Simulation summary

Q: What does r2SCAN+rVV10 give for a surface Hf atom (bonded to 6 O, and to N of the adsorbate; 1.7 Å below the adsorbate-free surface's top heavy atom) beside the adsorbed product of the step O-H* + O-Hf(NEtMe)3* → (O)2Hf(NEtMe)2* + HNEtMe (earlier: Hf(NEtMe)4 binds at O-H and loses NEtMe as HNEtMe) on surface-hydroxylated m-HfO2(-111) (2.3 OH_t and 2.3 OH_br per nm²) (coverage 0.76 × 10¹⁴ cm⁻²) (remark: the product may have lower forms)?
A: The smallest bond length d(Hf–O) is 2.09 Å, the longest Hf–O bond is 2.29 Å and the substrate–adsorbate bond distance d(Hf–N) is 2.35 Å.